Calculated properties

r2SCAN meta-GGA gives Cu diffusion along the Σ7(321)[-111] STGB in fcc Rh (remark: this method missed its lab check; may depend on the cell's width) a minimum activation energy over directions, referenced to bulk diffusion of -1.54 eV and an activation energy of the triple product sδD_gb minus that of bulk diffusion (easiest direction) of -1.73 eV.

DFT (PBEsol) predicts that Zr diffusion along the Σ7 (21-30)[0001] symmetric tilt grain boundary in hcp Ru (remark: the same calculation in r2SCAN missed its lab check; may depend on the cell's width) has a minimum activation energy over directions, referenced to bulk diffusion of -0.90 eV and an activation energy of the triple product sδD_gb minus that of bulk diffusion (easiest direction) of -3.13 eV.